Simulation summary

Compound, Space group, System, Functional, Remark, Result
(100) tetragonal Ti-W-Zn compound Ti₅WZn₂ surface, I4/mmm, t_film = 11.3 Å, HSE, -, calculated band gap 0.00 eV
NaCl-type tin(II) selenide, -, "point defect Co_Sn, dopant: Co, 12.5%", AK13, "doubtful: the moment doesn't fit the electron count, so bands are partly filled on this k-mesh", net spin moment of the cell 2.75 μB; largest spin moment on one atom 2.085 μB
cubic V-Ru-Rh-Zn compound VRuRhZn, F-43m, -, HSE, doubtful, calculated smallest direct gap 0.340 eV
trigonal Ni-In-Bi compound Ni₂In₂Bi, P3m1, "point defect Pb_Bi, substitution level 1/6", PET-OMat-S (machine-learned potential), -, substitution energy -0.03 eV
Fe4PdPtB4, P4/m, -, r2SCAN+SOC, -, magnetic moment 1.04 μB per atom
tetragonal Nb-W compound Nb₈W, I4/mmm, -, HSE, doubtful: it includes the strain energy of another functional's geometry, formation energy 0.00 eV per atom
(101) tetragonal LaZnPO surface, P4/nmm, t_film = 3.6 Å, r²SCAN, -, surface energy 0.75 J/m²
hexagonal Y₂LuScO₆ (yttrium lutetium scandium oxide), P-6m2, -, MACE-MPA-0 (machine-learned potential), without LO-TO splitting, highest zone-center phonon 638 cm⁻¹
LaRu2Sb2, I4/mmm, -, MACE-MPA-0 (machine-learned potential), without LO-TO splitting, highest zone-center phonon 216 cm⁻¹
orthorhombic Ca₃MnN₄ (calcium manganese nitride), Pmn2₁, "point defect Na_Ca (site 1 of 2), substitution level 1/12", HISS, -, net spin moment of the cell 3 μB; largest spin moment on one atom 1.124 μB
molybdenum ditelluride, -, 2D sheet, HSE, -, electron affinity 3.65 eV
trigonal Mg₄SnSiO₈, P3m1, "neutral point defect Snᵢ, 42-atom host supercell", HSE, -, calculated widest gap near the Fermi level 3.123 eV; calculated gap between filled and empty levels 3.123 eV
cubic Li-Rh-Ga compound Li₂RhGa, F-43m, -, PBEsol+DMFT, -, largest lasting moment of a d shell in the paramagnet 0.010 μB; largest instantaneous moment of a d shell 1.087 μB; mass enhancement of the quasiparticles 1.055
monoclinic ScGaN₂ (scandium gallium nitride), Cm, "(010) surface, t_film = 8.4 Å", GGA-PBEsol, -, electron affinity 2.56 eV
orthorhombic CsNa₂H₂F, Immm, -, PBEsol+D3, -, hole mass (harmonic mean over directions) 0.965 m_e
Co4Pd, R-3m, "(10-11) surface, 6.6 Å film", MEAM (force field), -, surface energy 2.07 J/m²
zinc-blende ZnS, F-43m, "Mn substituting for Zn, 1 in 16", r2SCAN+rVV10, -, substitution energy -0.19 eV
InGa4P3As2, I-4m2, "Ge substituting for As, 1 in 6", HSE, doubtful: it includes the strain energy of another functional's geometry, substitution energy 1.58 eV
orthorhombic TaWO₄ (tantalum tungsten oxide), Pmn2₁, "(100) surface, t_film = 4.1 Å", HSE, -, calculated band gap 0.00 eV
tetragonal Nb-Ru-Ir compound Nb₃Ru₇Ir₂, P-4m2, "neutral point defect Vac_Nb (next to 4 Ir and 8 Ru), 48-atom host supercell, chemical potentials taken from the elemental phases", HSE, doubtful: it includes the strain energy of another functional's geometry, formation energy 5.67 eV
tetragonal Pt₂Co₂SiGe, P4mm, "point defect Al_Si, substitution level 1/4", rev-vdW-DF2, doubtful: it includes the strain energy of another functional's geometry, substitution energy 0.50 eV
cubic NaCaP (sodium calcium phosphide), F-43m, "(110) surface, t_film = 19.0 Å", sX-LDA, -, electron affinity 2.69 eV
Si3C2Sn, P3m1, "P substituting for C (site 2 of 4), 1 in 12", SCAN, -, density of states within about 0.4 eV of the Fermi level 0.091 states/eV per atom
rhombohedral Co-Ni-Cu compound Co₂Ni₂Cu₃, R-3m, -, r²SCAN, -, formation energy 0.04 eV per atom